{"formula": "Ge9SnSi2", "sg": "Cm", "xc": "PBEsol", "excess enthalpy over a mechanical mixture of Cm Ge3Si and Cm Ge3Sn [meV/atom]": 8.625}